crystal, theory, result
isolated Pd adatom at the B-type step (triangular microfacet) on Ti(0001), PBEsol, d(Ti)_min at the bottom of the step 2.54 Å; absolute value of the Hirshfeld magnetic moment at the step's foot 0.00 Bohr magnetons
"single Ti adatom on bare TiN(111), ending in Ti", rev-vdW-DF2, "minimum adatom–Ti distance at the TS of the lowest-barrier hop 2.64 Å; h_TS of the easiest hop (zero at the clean surface's outermost atom) 2.06 Å; Bader charge at the transition state of the lowest-barrier hop 0.03 e; adatom local spin magnetic moment, magnitude, by Hirshfeld analysis at the saddle of the minimum-barrier hop 1.70 Bohr magnetons"